Calculated properties

crystal & space group & case & theory & (1+/0) thermodynamic transition level above the valence band edge [eV] & (1+/0) thermodynamic transition level below the conduction band edge [eV] \\
\hline
AgScS2 & P-3m1 & F on S's site & hybrid DFT (HSE06) & 1.92 & 0.01 \\